trigonal Al2NP [P3m1], neutral Al vacancy (3-fold site), pure-element reservoirs, 36-atom supercell / MACE-MPA-0 (machine-learned potential) / defect formation energy 2.6 eV
AlB2-type HfB2 [P6/mmm], Ga substituting for B, 1 in 16 / GGA-PBEsol / density of states within about 0.4 eV of the Fermi level 0.103 states/eV per atom